DFT results

When Ga2B5N6P (R3m) (+1% biaxial strain in the (0001) plane) is calculated with GFN1-xTB (tight binding), the theoretical bandgap is 0.81 eV.

We ran DFT (r2SCAN) on Al2Ti2O7 (C2/c) and found that its m_e* is 2.63 mₑ.

When Y3Ta2N5O2 (I4/mmm) is calculated with DFT (r2SCAN), the m_e* is 0.17 mₑ.

We ran DFT (r2SCAN) on Sr2AlNbO6 (P4/mmm, No. 123) (P4/mmm configuration, 67% heteroatomic pairs) and found that its cell volume per atom is 11.9 A^3/atom.

We ran DFT (r2SCAN) on TiTa2Mo (F-43m, No. 216) and found that its cell volume per atom is 17.0 A^3/atom.

When MgSc5Ni3Au3 (Imm2, No. 44) is calculated with PET-OMat-S (machine-learned potential), the Hill-averaged shear modulus G_H is 31.11 GPa, the aggregate Young's modulus Y (VRH) is 84.24 GPa, the Hill-averaged Poisson ratio is 0.354, the v_L (polycrystal) is 4.160 km s⁻¹, the polycrystalline shear wave velocity is 1.978 km s⁻¹ and the Debye characteristic temperature from elastic data is 254.3 K.

We ran r²SCAN+rVV10 on AlSbSe (P2_1/m, No. 11) and found that its theoretical smallest valence-to-conduction band gap at the same k-point is 1.895 eV.

When NbCoCu4 (F-43m, No. 216) (in the NbIrCu4 lattice) is calculated with DFT (PBEsol), the D(E) averaged from about 0.2 eV below to about 0.2 eV above E_F is 0.429 states/eV per atom, the Hill-averaged shear modulus G_H is 67.44 GPa, the aggregate Young's modulus Y (VRH) is 178.2 GPa, the elastic stiffness c11 is 278.1 GPa, the elastic stiffness c12 is 110.2 GPa and the elastic stiffness c44 is 58.24 GPa.